adsorbed CCCHO on Rh(100) / r2SCAN+rVV10//rev-vdW-DF2 (remark: the same calculation in rev-vdW-DF2 missed its lab check) / formation energy (gas-phase references: CH<sub>4</sub>, H<sub>2</sub>O, H<sub>2</sub>) 3.74 eV
C<sub>2</sub>H<sub>5</sub> adsorbed on Ru(0001) precovered with 2.9 tmm per nm², 1.02 nm² cell, tmm: trimethylenemethane / rev-vdW-DF2 (remark: this method missed its lab check on clean surfaces) / formation energy relative to CH<sub>4</sub>(g) and H<sub>2</sub>(g) 1.48 eV / change in E<sub>ads</sub> with respect to the pristine surface (positive = less strongly bound) 0.74 eV